Computed values

Ga3P2Sb (P3m1), Cd substituting for Ga (site 3 of 6), 16.7% Cd
functional: PBE
lattice parameter along the a axis: 4.044 Å
cell parameter along the c axis: 20.72 Å
average bond length at the dopant site (4 nearest neighbors): 2.562 Å
change in cell volume per atom: 3.046 %

SnGe3Si8 (#1)
functional: r2SCAN
lattice parameter along the a axis: 3.929 Å
lattice constant b: 6.502 Å
cell parameter along the c axis: 10.42 Å

Zn3SeTe2 (#8), Ga_Zn defect (site 5 of 6), 16.7% Ga doping
functional: PBEsol
lattice parameter along the a axis: 15.60 Å
lattice constant b: 4.218 Å
cell parameter along the c axis: 10.11 Å
average bond length at the dopant site (4 nearest neighbors): 2.693 Å
change in cell volume per atom: 2.541 %

ordered Ba0.5Ca0.5F2 (#166)
functional: PBEsol
lattice parameter along the a axis: 4.136 Å
cell parameter along the c axis: 20.00 Å
density: 4.261 g cm⁻³
mean NN distance: 2.411 Å
shortest interatomic distance: 2.304 Å